Relaxed structures from a DFT study of the reaction HCOOH* → HCOO* + H* on Ru(10-15) precovered with 8.9 O per nm²

They can include metastable forms and reference structures, such as a clean host or a free molecule. Learned potentials proposed many of the starting structures, and made any amorphous part.

A slab (O12Ru80), relaxed in rev-vdW-DF2 with the first 40 atoms held:
92
Lattice="12.5651 0 0 -1.1695 10.7792 0 0 0 25" pbc="T T F"
Ru 6.883 0.747 6
Ru 6.591 3.442 6
Ru 6.299 6.136 6
Ru 6.006 8.831 6
Ru 0.308 0.034 6.134
Ru 0.016 2.728 6.134
Ru -0.276 5.423 6.134
Ru -0.569 8.118 6.134
Ru 4.544 1.856 6.803
Ru 4.252 4.551 6.803
Ru 3.96 7.246 6.803
Ru 3.667 9.941 6.803
Ru 10.535 1.143 6.937
Ru 10.242 3.838 6.937
Ru 9.95 6.533 6.937
Ru 9.657 9.227 6.937
Ru 2.498 0.271 7.607
Ru 2.205 2.966 7.607
Ru 1.913 5.661 7.607
Ru 1.621 8.355 7.607
Ru 8.196 2.252 7.741
Ru 7.903 4.947 7.741
Ru 7.611 7.642 7.741
Ru 7.318 10.337 7.741
Ru 0.159 1.381 8.411
Ru -0.134 4.075 8.411
Ru -0.426 6.77 8.411
Ru -0.718 9.465 8.411
Ru 6.149 0.667 8.544
Ru 5.857 3.362 8.544
Ru 5.564 6.057 8.544
Ru 5.272 8.752 8.544
Ru 10.385 2.49 9.214
Ru 10.092 5.185 9.214
Ru 9.8 7.88 9.214
Ru 9.508 10.574 9.214
Ru 3.81 1.777 9.348
Ru 3.518 4.471 9.348
Ru 3.225 7.166 9.348
Ru 2.933 9.861 9.348
Ru 8.37 0.902 10.043
Ru 8.04 3.613 10.002
Ru 7.744 6.292 10.011
Ru 7.449 8.983 9.995
Ru 1.78 0.198 10.134
Ru 1.49 2.886 10.135
Ru 1.199 5.581 10.129
Ru 0.904 8.284 10.127
Ru 5.998 2.016 10.795
Ru 5.703 4.696 10.828
Ru 5.402 7.407 10.82
Ru 5.117 10.093 10.808
Ru 11.952 1.294 10.942
Ru 11.69 4.003 10.937
Ru 11.385 6.692 10.939
Ru 11.102 9.375 10.939
Ru 3.922 0.432 11.608
Ru 3.634 3.114 11.607
Ru 3.344 5.822 11.604
Ru 3.049 8.504 11.6
Ru 9.688 2.381 11.769
Ru 9.397 5.127 11.834
Ru 9.097 7.803 11.849
Ru 8.78 10.542 11.787
Ru 1.414 4.239 12.345
Ru 1.112 6.939 12.342
Ru 0.824 9.638 12.345
Ru 1.707 1.55 12.366
Ru 7.572 0.774 12.513
Ru 6.905 6.187 12.526
Ru 6.613 8.935 12.522
Ru 7.25 3.511 12.554
Ru 11.935 2.639 13.158
O 9.14 3.664 13.201
Ru 11.667 5.368 13.156
Ru 11.37 8.043 13.159
O 8.44 9.192 13.226
Ru 11.048 10.764 13.159
O 8.708 6.401 13.271
Ru 4.332 9.997 13.346
Ru 5.136 1.907 13.398
Ru 4.945 4.62 13.36
Ru 4.708 7.325 13.36
O 7.077 2.04 13.915
O 0.368 4.118 14.036
O -0.225 9.535 14.035
O 0.662 1.436 14.065
O 0.106 6.832 14.06
O 4.866 0.458 14.635
O 4.615 3.286 14.657
O 4.648 5.969 14.695
O 4.317 8.627 14.693
